DFT results

Formula, Space group, Case, Method, Remark, Result
Ta₂NbSi, Ama2, -, r²SCAN+rVV10, -, DOS within ~0.2 eV of E_F 1.036 states/eV per atom
Fe₂Pd₃Ni, C2/m, -, DFT (PBEsol), -, DOS within ~0.2 eV of E_F 0.917 states/eV per atom; spin polarization P close to the Fermi level -68.07 %; isotropic shear modulus μ (Hill approximation) 83.97 GPa; E_Hill 220.7 GPa; maximum atom-resolved spin moment 3.068 μ_B; Poisson's ratio (Voigt–Reuss–Hill average) 0.314
AgAu₅Ga₂, I4/mmm, -, SOGGA, doubtful, DOS within ~0.2 eV of E_F 0.261 states/eV per atom
TiRuAuPt, Pmmm, lattice fixed to that of TiRuIrPt, BEEF-vdW, -, DOS within ~0.2 eV of E_F 0.720 states/eV per atom; ⟨v_F⟩ 3.207 10⁵ m/s
InCuSn, F-43m, -, r²SCAN+rVV10, -, DOS within ~0.2 eV of E_F 0.340 states/eV per atom; ⟨v_F⟩ 11.67 10⁵ m/s
TaNbRu₄Pt₂, I4/mmm, -, optPBE-vdW, -, DOS within ~0.2 eV of E_F 0.821 states/eV per atom
ordered Ta₀.₇₅Nb₀.₂₅, Fm-3m, -, r2SCAN meta-GGA, -, DOS within ~0.2 eV of E_F 1.319 states/eV per atom; ⟨v_F⟩ 5.754 10⁵ m/s; unscreened plasma energy averaged over polarisation directions 8.848 eV; direction-averaged resistivity scaling figure of merit (ρ_0λ) 4.261 10⁻¹⁶ Ω m²
BaCa₂Zn₂, Cmmm, -, HSE06 hybrid DFT, -, DOS within ~0.2 eV of E_F 0.660 states/eV per atom; isotropic shear modulus μ (Hill approximation) 12.27 GPa; E_Hill 30.71 GPa; Poisson's ratio (Voigt–Reuss–Hill average) 0.251; polycrystalline longitudinal sound velocity 3.336 km s⁻¹; transverse wave speed c_T in a polycrystalline solid 1.924 km s⁻¹
cubic Nb₃Sn, -, uniaxially strained by -0.8% along [001], r²SCAN+D3(BJ)-ATM, -, DOS within ~0.2 eV of E_F 1.312 states/eV per atom; strain energy per atom -0.154 meV/atom; stress along the uniaxial loading direction (positive for tension) -0.521 GPa
MnFeInGa, Pmmm, under biaxial strain of -3% in the (010) plane, HSE06 hybrid DFT, -, DOS within ~0.2 eV of E_F 0.263 states/eV per atom; spin polarization P close to the Fermi level 7.43 %; maximum atom-resolved spin moment 4.139 μ_B; strain energy per atom 20.77 meV/atom; average in-plane stress (tensile positive) -7.196 GPa
tetragonal SrCuO₂, -, under biaxial strain of +1.6% in the (001) plane, r2SCAN meta-GGA, -, DOS within ~0.2 eV of E_F 0.182 states/eV per atom; ⟨v_F⟩ 6.695 10⁵ m/s; strain energy per atom 7.451 meV/atom; average in-plane stress (tensile positive) 5.499 GPa
SrRuRhP₂, I-4m2, -, DFT (PBEsol), -, DOS within ~0.2 eV of E_F 0.361 states/eV per atom; isotropic shear modulus μ (Hill approximation) 50.92 GPa; E_Hill 129.9 GPa; C11 242.5 GPa; C12 101.4 GPa; C13 51.55 GPa
Zr₄GaO₂S, P-6m2, lattice fixed to that of Zr₄GaN₂S, r2SCAN meta-GGA, -, DOS within ~0.2 eV of E_F 0.817 states/eV per atom
BaZn₃Al₄, P4/mmm, -, DFT-LDA, -, DOS within ~0.2 eV of E_F 0.345 states/eV per atom
CaZrIr₂, P4/mmm, "-4.5% (001) biaxial strain, out-of-plane dimension fixed", DFT (PBEsol), -, DOS within ~0.2 eV of E_F 0.330 states/eV per atom; strain energy per atom 82.23 meV/atom; average in-plane stress (tensile positive) -17.30 GPa
Mn2AlGe, I4mm, -1% uniaxial strain along [110], r2SCAN meta-GGA, "doubtful: the average over energy may be far from the value at the Fermi level itself, and can even change the other way", DOS within ~0.2 eV of E_F 0.583 states/eV per atom
MgZrPd2, Fm-3m, -, rSCAN, -, DOS within ~0.2 eV of E_F 0.612 states/eV per atom; ⟨v_F⟩ 5.412 10⁵ m/s
SrCdAgSn₂, I-4m2, -, r²SCAN+D3(BJ), -, DOS within ~0.2 eV of E_F 0.205 states/eV per atom
NbRu₂Ni, P4/mmm, -, r2SCAN meta-GGA, -, DOS within ~0.2 eV of E_F 0.798 states/eV per atom; ⟨v_F⟩ 4.427 10⁵ m/s
hexagonal MnPtGa, -, -, optB88-vdW, -, DOS within ~0.2 eV of E_F 0.616 states/eV per atom; spin polarization P close to the Fermi level -31.89 %; maximum atom-resolved spin moment 3.384 μ_B
Mg₂La₂Ag₃AuAl₂, C2, -, DFT-LDA, -, DOS within ~0.2 eV of E_F 0.767 states/eV per atom
LaPd2Au4, I4/mmm, on the lattice of SrPd2Au4, DFT (PBEsol), -, DOS within ~0.2 eV of E_F 0.391 states/eV per atom
Y₂RuTe, R-3m, -, DFT (PBEsol), -, DOS within ~0.2 eV of E_F 0.499 states/eV per atom; C11 99.29 GPa; C12 59.15 GPa; C13 62.72 GPa; C33 113.9 GPa; C44 42.97 GPa
AgCuPS₄, I-4, -, DFT (PBEsol), -, DOS within ~0.2 eV of E_F 0.661 states/eV per atom; isotropic shear modulus μ (Hill approximation) 12.46 GPa; E_Hill 34.10 GPa; C11 57.07 GPa; C12 34.53 GPa; C13 38.25 GPa
La₃In₂, Immm, under biaxial strain of -1.2% in the (010) plane, HSE06 hybrid DFT, -, DOS within ~0.2 eV of E_F 0.627 states/eV per atom; strain energy per atom 2.191 meV/atom; average in-plane stress (tensile positive) -0.958 GPa
Ba2LiAuAs2, P-6m2, -, vdW-DF3-opt2, -, DOS within ~0.2 eV of E_F 0.028 states/eV per atom
LaY₅Al₄, P4/mmm, -, DFT (PBEsol), -, DOS within ~0.2 eV of E_F 0.628 states/eV per atom; isotropic shear modulus μ (Hill approximation) 34.21 GPa; E_Hill 84.49 GPa; C11 81.28 GPa; C12 37.95 GPa; C13 43.66 GPa
LuAs2P, Pm, -, DFT (PBEsol), -, DOS within ~0.2 eV of E_F 0.145 states/eV per atom; ⟨v_F⟩ 3.956 10⁵ m/s
ScZn₃, Fm-3m, -, DFT (PBEsol), -, DOS within ~0.2 eV of E_F 0.304 states/eV per atom; ⟨v_F⟩ 7.726 10⁵ m/s
TiPtAl, P6₃/mmc, -, WC, -, DOS within ~0.2 eV of E_F 0.717 states/eV per atom
TiVTaS6, P3m1, -, rVV10+SOC, -, DOS within ~0.2 eV of E_F 0.446 states/eV per atom; maximum atom-resolved spin moment 1.057 μ_B; maximum on-site orbital magnetic moment (absolute value) 0.012 μ_B
NbNi₅, Cmmm, -, optB86b-vdW, -, DOS within ~0.2 eV of E_F 0.846 states/eV per atom